Simulation summary

According to LC-ωPBE-D3(BJ)/SMD//B3LYP-D4, the aqueous cleavage of the Si-O bond of Si(OH)3-OH by water (helped by NH4⁺) (1 M etchant, 3 more waters treated explicitly, associative channel, distinct from the lowest-lying path found) (remark: this method missed its lab check) has a free energy of activation ΔG_act (25 °C, max. rise from reactants or any prior minimum) of 89.4 kJ/mol. According to LAK on r²SCAN geometries, a Ga atom (bonded to 5 O; to 4 O without the defect; 3.91 Å from the defect) at interstitial H (charge -1; as a hydroxyl; nearest metals Ga at 2.4 Å, Zn at 2.5 Å, Ga at 2.7 Å, Zn at 2.8 Å and Ga at 2.9 Å) in a-GaZnO (Ga:Zn = 2:1) (remark: such values missed their lab check; a learned potential made the glass; metals trap two of the electrons; includes a lasting rearrangement of the glass) has a ⁷¹Ga C_Q of 12.2 MHz. According to r²SCAN+rVV10, antipolar orthorhombic Pbca Hf₀.₅Zr₀.₅O₂ with an aluminum cation fraction of 12.5% and a compensating oxygen-vacancy concentration of 3.12% of O sites (εxx = εyy = -2% referred to the polar phase's (111) plane, this phase's own lowest-energy orientation, one SQS realization, Hf₁₄Zr₁₄Al₄O₆₂) has a volume per cation site of 32.03 Å^3 and a mean in-plane stress (tensile positive) of -4.8 GPa. According to HISS, an As vacancy near the Al₂O₃/Ga-terminated GaAs(001) interface (4.7 Å into the GaAs from interface 1, the upper cation-terminated (001) face of GaAs against Al2O3, at a site bonded to 4 Ga, Fermi level at the VBM of GaAs, against grey As) (remark: one site in one model; a nearby site is lower; a lower state of another sort isn't counted; not checked against measurements) has a formation energy for a defect charge of +3 of 3.01 eV. According to PBEsol on rescaled r²SCAN geometries, Ar in an interstitial position in titanium trialuminide (TiAl₃) (I4/mmm) (Ar kicks one Al atom off its site and occupies it, Ar pressure of 1 bar, assuming no compound formation) (remark: not checked against measurements; the lowest interstitial has a host atom off its site, which may take a high barrier to reach; in the undisturbed crystal it would dissolve less, bind to vacancies much more strongly and perhaps move faster) has a log10 of the argon solubility (atoms per host atom) at 100 °C of -115.6, a log10 of the argon solubility (atoms per host atom) at 400 °C of -66.9 and a log10 of the argon solubility (atoms per host atom) at 800 °C of -44.3. According to PBEsol on HSE06 geometries, a defect pair of a substitutional O impurity at the N site and a substitutional O impurity at the N site in hexagonal boron nitride (at the measured lattice, charge -1, spin 1/2, about C1 symmetry, nucleus: B with 1 O at 1.41 Å, 1 N at 1.58 Å and 1 B at 1.63 Å, with the most spin) (remark: the sign means little, as η is near 1) has an e²qQ/h for ¹¹B of 2.33 MHz. At the HSE06 at r²SCAN's lattice level, a defect pair of a substitutional Ti impurity at the Mg site and a substitutional N impurity at the O site in magnesium oxide (MgO) (C_4v configuration, q = 0) shows a N–Ti bond length at the defect of 1.893 Å. According to r²SCAN, β-Ga2O3 (C2/m) with V on 8.33% of the Ga sites (3.2×10²¹ cm⁻³) (periodic array of neutral dopants, site beside 6 O, at the undoped r2SCAN lattice, no spin-orbit coupling) (remark: not checked against measurements) has a mean energy of the second-lowest minority-spin V d level in the conduction band above the valence band edge of 6.06 eV, a bottom of the second-lowest minority-channel V d state in the conduction band, referenced to the valence band top of 5.34 eV, a top of the second-lowest minority-spin d level of V in the conduction band relative to EV of 7.74 eV, a filling of the second-lowest minority-channel V d resonance in the conduction band of 0.0 % and a localisation on V of the next-to-lowest minority-spin V d level in the conduction band of 60 %. At the rev-vdW-DF2 level, an adsorbed C atom on the Si-terminated Mo₃Si(110) surface precovered with 3.0 CO/nm² (supercell area of 1.35 nm²) shows a Bader charge on the adsorbate (net) of -1.40 e, a work function change upon adsorption, ΔΦ of 0.09 eV and a highest adsorbate normal-mode frequency (harmonic approximation) of 541 1/cm. According to r²SCAN+rVV10 with HSE06 band edges + a hydrogenic model with r²SCAN's band mass, K in an interstitial position in indium antimonide (InSb) (under the most favourable growth conditions for the dopant, Δμ_K = -1.1 eV relative to the elemental phase) (remark: an unsure finite-size correction; a lower state may be missing; not checked against measurements) has a formation energy (charge 0, Fermi level at VBM) of 1.11 eV. According to r²SCAN+rVV10//rev-vdW-DF2, a SiH₄ adsorbate on Si-terminated TaSi₂(101̄2) bearing 7.9 Br atoms nm⁻² (supercell area of 1.53 nm²) (remark: the same calculation in rev-vdW-DF2 missed its lab check on clean surfaces; the surface itself rearranges; it may split as it lands; the layer has a lower arrangement that the search missed; may include a further rebuilding of the surface) has an adsorption energy E_ads (negative = bound) of -0.20 eV. According to HSE, a defect pair of a substitutional Ti impurity at the Zr site and a substitutional C impurity at the O site in m-zirconia (charge -1, spin 1/2, on the O site with 4 Zr at a mean 2.21 Å, about C1 symmetry, nucleus: O with 3 Zr at 2.10 to 2.23 Å and 1 Ti at 2.42 Å, 2.66 Å from the atom with the most spin) (remark: this charge is never the stable one) has a smallest-magnitude principal value of the ¹⁷O hyperfine tensor of -10.5 MHz, a ¹⁷O principal hyperfine coupling constant (middle by magnitude) of -10.7 MHz, an oxygen-17 hyperfine interaction tensor eigenvalue farthest from zero of -22.2 MHz and an A_iso^core(¹⁷O) of 2.85 MHz. At the r²SCAN+rVV10 level, perovskite SrZrO3 with 1 Y for Zr and 1 interstitial H in 8 formula units (lowest arrangement found, stress-free, space group P1, pseudocubic axes a ≤ b ≤ c) (remark: not checked against measurements; the cell is polar, so this may be a frozen ferroelectric's response; includes local shifts around the defects) shows an ionic polarisation (point-charge model, formal valences) of 1.9 μC cm⁻². According to HSE, Bi on Ge's site next to Si on Ge's site in diamond-cubic Ge (Fd-3m) (at the measured lattice, charge +1, C3v symmetry, local vibrational mode: the 2nd highest of 2, mainly a stretch of Bi-Si) has a harmonic wavenumber for a supercell of 64 lattice sites with single-k-point sampling of 338 1/cm. At the harmonic transition-state theory on optB88-vdW//rev-vdW-DF2 level, the reaction Ru(EtCp)(dmpd)* → Ru(CH3C(CH)CHC(CH2)CH3)(EtCp)* + H* on Ru(10-15) precovered with 5.9 O per nm² (1.69 nm² cell, dmpd: 2,4-dimethylpentadienyl) (remark: the same calculation in rev-vdW-DF2 missed its lab check on clean surfaces' barriers; the layer rearranges into a higher form than its reference, and a lower one may exist; the search may have missed a lower arrangement of the layer; may be too fast, as any rise to the separated fragments isn't counted) shows a log10(k1/s⁻¹), forward step, T = 200 °C of 8.3, a log10(k1/s⁻¹), forward step, T = 300 °C of 9.2, a log10(k1/s⁻¹), forward step, T = 400 °C of 9.8 and a log10 γ (reaction probability per gas-phase collision with the surface, no blocking by the layer, 300 °C) of 0.0. At the DD-RSH-CAM level, a substitutional Ba impurity at the Al site in ordered In₀.₂₅Al₀.₇₅P (P4̄3m) (ordered phase of the alloy) shows a nearest-neighbour distance dNN of Ba (neighbour: P), charge -1 of 2.91 Å and a displacement of Ba from the lattice site in charge state -1 of 0.41 Å.